When SrCuGe [P63/mmc] is calculated with DFT (LDA), the cell volume per atom is 22 Å³/atom.
We ran rMS-RPBEl on L21 MnPd₂In and found that its cell volume per atom is 16 Å³/atom.
We ran DFT-PBEsol on Au2 In1 Ni1 [I4̄m2] and found that its cell volume per atom is 16 Å³/atom.
We ran DFT (LDA) on LuBiO2I2 [P4mm] and found that its cell volume per atom is 22 Å³/atom.